According to LDA, hexagonal Ir6MoNb [P-6m2, no. 187] (remark: doubtful: the average over energy may be far from the value at the Fermi level itself, and can even change the other way) has a near-Fermi-level density of states (DOS, window half-width ≈ 0.2 eV) of 0.495 states/eV per atom.
According to LDA, cubic Al7Ti [Fm-3m, no. 225] has a near-Fermi-level density of states (DOS, window half-width ≈ 0.2 eV) of 0.658 states/eV per atom.
At the PBEsol level, trigonal Sn2Ge3C [P3m1, no. 156] shows a near-Fermi-level density of states (DOS, window half-width ≈ 0.2 eV) of 0.124 states/eV per atom, a Hill-averaged shear modulus G_H of 37.75 GPa, an isotropic Young's modulus in the Voigt–Reuss–Hill (VRH) scheme of 95.87 GPa, an elastic stiffness coefficient c11 of 118.8 GPa, an elastic stiffness coefficient c12 of 45.69 GPa and an elastic stiffness coefficient c13 of 35.96 GPa.
At the LDA level, orthorhombic Zr3SiO [Cmcm, no. 63] shows a near-Fermi-level density of states (DOS, window half-width ≈ 0.2 eV) of 0.378 states/eV per atom.
At the optB86b-vdW level, Ru7Rh2Ni [P3m1] (-4.5% biaxial strain in the (0001) plane, other dimensions held) shows a near-Fermi-level density of states (DOS, window half-width ≈ 0.2 eV) of 0.897 states/eV per atom.
At the r²SCAN level, rhombohedral V2O3 (+1% [11-20] uniaxial strain) shows a near-Fermi-level density of states (DOS, window half-width ≈ 0.2 eV) of 0.510 states/eV per atom, a spin polarization near E_F of 100 %, a maximum site-projected spin moment of 1.905 μ_B, an E_strain of 0.133 meV per atom and a tension-positive uniaxial stress of 0.576 GPa. In the lab, unstrained V2O3 (R-3c) shows an ordered moment of 1.2 μB (for V).
According to BEEF-vdW, orthorhombic Ni3PtCo2Fe4 [Amm2, no. 38] has a near-Fermi-level density of states (DOS, window half-width ≈ 0.2 eV) of 0.796 states/eV per atom, a spin polarization near E_F of -57.35 % and a maximum site-projected spin moment of 2.802 μ_B.
According to r²SCAN, orthorhombic CuCaO2 [Cmmm, no. 65] (8 GPa) has a near-Fermi-level density of states (DOS, window half-width ≈ 0.2 eV) of 0.265 states/eV per atom.
According to OFR2, hexagonal IrNbSi [P-62m, no. 189] (fixed MoIrSi cell) has a near-Fermi-level density of states (DOS, window half-width ≈ 0.2 eV) of 0.907 states/eV per atom.
According to r²SCAN, tetragonal Pt3ZrSr2Sb4 [P-4m2, no. 115] has a near-Fermi-level density of states (DOS, window half-width ≈ 0.2 eV) of 0.425 states/eV per atom.
According to r²SCAN, cubic GaFeMnV [F-43m, no. 216] (+3.6% [111] uniaxial strain, lateral dimensions fixed) (remark: doubtful) has a near-Fermi-level density of states (DOS, window half-width ≈ 0.2 eV) of 0.698 states/eV per atom, an average v_F of 2.420 10⁵ m/s, a spin polarization near E_F of -24.62 %, a maximum site-projected spin moment of 3.604 μ_B, an orbital magnetic moment μ_L of the most magnetic species of 0.013 μ_B and an E_strain of 12.33 meV per atom.
According to LDA, tetragonal Al4Pt5Mg [P4/mmm, no. 123] has a near-Fermi-level density of states (DOS, window half-width ≈ 0.2 eV) of 0.373 states/eV per atom.
According to r²SCAN, orthorhombic CuAuPtSc [Pmmm, no. 47] ((001) biaxial strain, ε = +0.75%) has a near-Fermi-level density of states (DOS, window half-width ≈ 0.2 eV) of 0.634 states/eV per atom, an average v_F of 4.091 10⁵ m/s, an E_strain of 0.442 meV per atom and an average in-plane normal stress (+ tensile, − compressive) of 0.989 GPa.
According to PBEsol, InCuGa2Te4 [I-42m] has a near-Fermi-level density of states (DOS, window half-width ≈ 0.2 eV) of 0.564 states/eV per atom.
According to revTPSS, Sn3Ge2 [Cm] (+3.6% shear strain between [100] and [010]) has a near-Fermi-level density of states (DOS, window half-width ≈ 0.2 eV) of 0.432 states/eV per atom, an E_strain of 2.245 meV per atom and a shearing stress of 0.807 GPa.
At the r²SCAN level, tetragonal Ga2Ni3IrRe2 [P-4m2, no. 115] shows a near-Fermi-level density of states (DOS, window half-width ≈ 0.2 eV) of 0.912 states/eV per atom.